Simulation summary

| compound | space group | case | method | remark | Zn 2p BE shift vs. pristine crystal [eV] |
|---|---|---|---|---|---|
| ZnGaInO₄ | P2/m, monoclinic | gallium–oxygen divacancy, Ga and Zn ordered in rows, charge -1, on the O site with 2 Ga at 1.88 to 2.15 Å and 2 Zn at 1.97 Å, atom: Zn with 5 O at 1.95 to 2.11 Å, 3.0 Å from the defect | PBEsol ΔSCF on r²SCAN geometries | such values missed their lab check, which had only other elements | -0.85 |